{"compound": "GaZn2AgS2Se2", "space_group": "No. 8", "method": "HSE06", "average volume per atom [Å³/atom]": 22.5}
{"compound": "MgCs2I4", "space_group": "No. 139", "method": "HSE06", "average volume per atom [Å³/atom]": 47.0}
{"compound": "NiCo2Mo", "space_group": "No. 119", "method": "r2SCAN", "average volume per atom [Å³/atom]": 11.7}
{"compound": "Cd3Zn2Te5", "space_group": "Cm", "method": "r2SCAN+D3(BJ)-ATM", "average volume per atom [Å³/atom]": 32.0}